Zr₆ON (R32, rhombohedral) / DFT (r2SCAN) / nearest-neighbour bond length d(Zr–N) 2.25 Å / nearest-neighbour bond length d(Zr–O) 2.27 Å
Sc₃BiPO (P2₁/m, monoclinic) / DFT (r2SCAN) / nearest-neighbour bond length d(Sc–O) 2.04 Å / nearest-neighbour bond length d(Sc–P) 2.59 Å / nearest-neighbour bond length d(Sc–Bi) 2.99 Å
Rb₂Sn₄O₇ (P1̄, triclinic) / DFT (r2SCAN) / nearest-neighbour bond length d(Sn–O) 2.04 Å / nearest-neighbour bond length d(Rb–O) 2.84 Å
Sr3Pt4Ge4 (Immm) / DFT (r2SCAN) / Ge–Ge nearest-neighbor distance 2.47 Å / nearest-neighbour bond length d(Pt–Ge) 2.49 Å / nearest-neighbour bond length d(Sr–Ge) 3.27 Å / nearest-neighbour bond length d(Sr–Pt) 3.32 Å